We ran r²SCAN on CsFe2AsSe (space group I4mm) and found that its volume per atom is 24.6 Å³ per atom.
We ran r2SCAN+rVV10 on Ca9Sb2As4O2 (space group I4/m) and found that its volume per atom is 24.9 Å³ per atom.
We ran r²SCAN on tetragonal cobalt(II) sulfide (space group P4/nmm) and found that its lattice mismatch strain on Ni(001) (best symmetry-preserving match) is 4.0 %, its minimum matching area on Ni(001) within 2% lattice mismatch is 54 Å², its misfit strain for the best simple symmetry-preserving match to Ni(001) is 4.0 % and its ε_misfit on Ni(001) (best simple lattice match) is 4.0 %.
When CsCaBi (space group P4/nmm) is calculated with r²SCAN, the lattice mismatch strain on Si(001) (best symmetry-preserving match) is 1.4 %, the minimum matching area on Si(001) within 2% lattice mismatch is 30 Å² and the ε_misfit on Si(001) (best simple lattice match) is 1.4 %.
When Mn3Co13Be2Si2 (space group P4/mmm) is calculated with r²SCAN, the calculated band gap is 0.00 eV.
When CrVO3 (space group R3m) is calculated with r2SCAN+U, the maximum on-site magnetic moment is 2.61 μB, the net magnetization is 1.12 T, the spin polarization ratio at the Fermi energy (absolute value) is 92 % and the energy change from FM to the most stable non-FM ordering is 6 meV per magnetic atom.
When MnNiAs (space group F-43m) is calculated with GGA-PBE, the formation energy per atom is -0.21 eV/atom.
We ran r²SCAN on dicobalt boride (space group I4/mcm) and found that its formation energy per atom is -0.18 eV/atom.
We ran r2SCAN+U on LaCoMnO6 (space group P312) and found that its theoretical density is 5.35 g/cm^3 and its energy relative to competing phases is 86 meV atom⁻¹.
When CsSrP (space group P4/nmm) is calculated with r²SCAN, the lattice mismatch strain on Si(001) (best symmetry-preserving match) is 1.3 %, the minimum matching area on Si(001) within 2% lattice mismatch is 30 Å² and the ε_misfit on Si(001) (best simple lattice match) is 1.3 %.
We ran r²SCAN on Sc2Ni6B (space group Fm-3m) (partner: Ru(0001)) and found that its W_adh with Ru(0001) (DFT, r²SCAN) is 4.06 J m-2, its r2SCAN wetting ratio with Ru(0001) is 0.72 and its interfacial energy with Ru(0001) (r2SCAN) is 0.51 J m-2.
We ran r²SCAN on RaFe2AsP (space group I4mm) and found that its formation energy per atom is -0.68 eV/atom.
We ran r²SCAN on Mn2CoAl (space group Fm-3m) and found that its misfit strain for the best simple symmetry-preserving match to Ge(001) is 4.1 %.
We ran GGA-PBEsol on Sc2NBr (space group P63/mmc) (partner: Mg(0001)) and found that its work of adhesion to Mg(0001) (PBEsol) is 2.20 J m-2.
We ran r²SCAN on MnCo4SiB2 (space group I4/mcm) and found that its theoretical density is 7.33 g/cm^3, its energy relative to competing phases is 110 meV atom⁻¹, its cohesion energy is 5.18 eV/atom and its total DOS at the Fermi energy is 0.33 per eV per atom.
We ran HSE on lithium fluoride (space group P63/mmc) and found that its calculated band gap is 11.51 eV. When LiF (Fm-3m) is measured, the band gap is 14.0 eV.
When ThMn2Si2 (space group I4/mmm) is calculated with r²SCAN, the formation energy per atom is -0.64 eV/atom.
When SrTcO3 (space group Pnma) is calculated with r²SCAN, the volume per atom is 12.4 Å³ per atom.
We ran r²SCAN on LaMnSiH (space group P4/nmm) and found that its lattice mismatch strain on Fe(001) (best symmetry-preserving match) is 2.1 %, its minimum matching area on Fe(001) within 2% lattice mismatch is 140 Å², its misfit strain for the best simple symmetry-preserving match to Fe(001) is 2.1 % and its ε_misfit on Fe(001) (best simple lattice match) is 2.1 %.
When MgMnSi (space group P4/nmm) is calculated with r²SCAN, the maximum on-site magnetic moment is 3.30 μB, the net magnetization is 0.00 T, the spin polarization ratio at the Fermi energy (absolute value) is 0.0 % and the energy change from FM to the most stable non-FM ordering is -76 meV per magnetic atom.
When manganese monochloride (space group Pm-3m) is calculated with r2SCANh, the theoretical density is 4.41 g/cm^3.
We ran r²SCAN on NdZnPO (space group R-3m) and found that its lattice mismatch strain on Si(111) (best symmetry-preserving match) is 3.3 %, its minimum matching area on Si(111) within 2% lattice mismatch is 167 Å², its misfit strain for the best simple symmetry-preserving match to Si(111) is 3.3 % and its ε_misfit on Si(111) (best simple lattice match) is 3.3 %.
We ran r²SCAN on Mn2Ni3Ge (space group P4/mmm) and found that its theoretical density is 8.12 g/cm^3, its cohesion energy is 4.32 eV/atom and its total DOS at the Fermi energy is 0.45 per eV per atom.
When Sr-122 (space group I4/mmm) is calculated with GGA-PBE, the formation energy per atom is -0.56 eV/atom.
When CuNi3O4 (space group I4/mmm) is calculated with r²SCAN, the calculated band gap is 0.00 eV.
We ran r2SCAN+U on cubic perovskite thallium manganese chloride and found that its magnetization M is 0.00 μB/atom.
When K6CrMoO7F4 (space group P3m1) is calculated with r²SCAN, the lattice mismatch strain on Si(111) (best symmetry-preserving match) is 0.6 %, the minimum matching area on Si(111) within 2% lattice mismatch is 51 Å², the misfit strain for the best simple symmetry-preserving match to Si(111) is 0.6 % and the ε_misfit on Si(111) (best simple lattice match) is 0.6 %.
We ran r²SCAN on Sc2CBr (space group P63/mmc) and found that its theoretical density is 4.45 g/cm^3, its energy relative to competing phases is -32 meV atom⁻¹, its cohesion energy is 5.43 eV/atom and its total DOS at the Fermi energy is 0.57 per eV per atom.
When KCoO2 (space group I-42d) (transition: Néel) is calculated with r2SCAN linear response, the Weiss constant θ from linear-response J_ij is -1180 K, the magnon bandwidth from linear-response theory is 197 meV and the spin-wave velocity v_sw from linear-response theory is 59.2 km/s.
We ran r2SCAN+U on potassium hexachloromanganate(IV) (space group Fm-3m) and found that its theoretical density is 2.51 g/cm^3 and its energy relative to competing phases is -31 meV atom⁻¹. In the lab, it shows a density of 2.56 g/cm³ (K2PtCl6 type, powder, X-ray density).
We ran r2SCAN+U on MnO (space group P42/mnm) and found that its formation energy per atom is -1.93 eV/atom. When MnO (cubic, Fm-3m) is measured, the formation enthalpy is -385.1 kJ/mol (298 K).
We ran r2SCAN+rVV10 on Ca9Sb4As2O2 (space group I4/m) and found that its formation energy per atom is -1.65 eV/atom.